Calculations on the lithium magnesium gallium telluride Li$_2$Mg$_5$Ga$_4$Te$_{12}$ (I$\bar{4}$) with DD-RSH-CAM with spin-orbit coupling yield a theoretical smallest vertical gap relative to the band gap E$_g$, both from DD-RSH-CAM of 0.01 eV.
With DD-RSH-CAM with spin-orbit coupling, we obtain for SrLuScGa2OS6 (P312) a theoretical smallest vertical gap relative to the band gap E$_g$, both from DD-RSH-CAM of 0.35 eV.
Calculations on kesterite Cu$_2$ZnSiTe$_4$ with DD-RSH-CAM with spin-orbit coupling yield a theoretical smallest vertical gap relative to the band gap E$_g$, both from DD-RSH-CAM of 0.21 eV.
With DD-RSH-CAM, we obtain for AlSi$_2$C$_2$N (Cmc2$_1$) a theoretical smallest vertical gap relative to the band gap E$_g$, both from DD-RSH-CAM of 0.00 eV.
Calculations on zavaritskite (BiOF) with DD-RSH-CAM with spin-orbit coupling yield a theoretical smallest vertical gap relative to the band gap E$_g$, both from DD-RSH-CAM of 0.00 eV.
Calculations on GaAl3O6 (R3) with DD-RSH-CAM with spin-orbit coupling yield a theoretical smallest vertical gap relative to the band gap E$_g$, both from DD-RSH-CAM of 0.04 eV.
Calculations on LiMgGeO$_2$(BO$_3$) (Pbam) with DD-RSH-CAM with spin-orbit coupling yield a theoretical smallest vertical gap relative to the band gap E$_g$, both from DD-RSH-CAM of 0.00 eV.
With DD-RSH-CAM with spin-orbit coupling, we obtain for ordered Mg$_{0.5}$Zn$_{0.5}$O (P4/mmm) a theoretical smallest vertical gap relative to the band gap E$_g$, both from DD-RSH-CAM of 0.91 eV.
With DD-RSH-CAM with spin-orbit coupling, we obtain for Ba$_2$CdSeO$_6$ (Fm$\bar{3}$m) a theoretical smallest vertical gap relative to the band gap E$_g$, both from DD-RSH-CAM of 0.00 eV.
Calculations on Li$_4$Sr$_4$Ga$_3$AlN$_8$ (P1) with DD-RSH-CAM with spin-orbit coupling yield a theoretical smallest vertical gap relative to the band gap E$_g$, both from DD-RSH-CAM of 0.00 eV.
Calculations on GeNF (P-3m1) with DD-RSH-CAM with spin-orbit coupling yield a theoretical smallest vertical gap relative to the band gap E$_g$, both from DD-RSH-CAM of 0.19 eV.
With DD-RSH-CAM with spin-orbit coupling, we obtain for NaAgP$_6$O$_{16}$ (P1) a theoretical smallest vertical gap relative to the band gap E$_g$, both from DD-RSH-CAM of 0.28 eV.
With DD-RSH-CAM with spin-orbit coupling, we obtain for the sodium lanthanum titanium oxide NaLaTi$_2$O$_6$ (R32) a theoretical smallest vertical gap relative to the band gap E$_g$, both from DD-RSH-CAM of 0.09 eV.
Calculations on ordered Cd$_{0.75}$Zn$_{0.25}$O (Pmn2$_1$) with DD-RSH-CAM with spin-orbit coupling yield a theoretical smallest vertical gap relative to the band gap E$_g$, both from DD-RSH-CAM of 0.00 eV.
With DD-RSH-CAM with spin-orbit coupling, we obtain for M'-YTaO$_4$ (P2/c) a theoretical smallest vertical gap relative to the band gap E$_g$, both from DD-RSH-CAM of 0.45 eV.
Calculations on Ga2Al4O9 (P-3c1) with DD-RSH-CAM with spin-orbit coupling yield a theoretical smallest vertical gap relative to the band gap E$_g$, both from DD-RSH-CAM of 0.04 eV.